Q: What does r2SCAN give for In<sub>5</sub>Sb (indium antimonide) in No. 65?
A: The reflectance at 450 nm is 85 %, the reflectance at 550 nm is 86 %, the reflectance at 633 nm is 85 % and the reflectance at 650 nm is 85 %.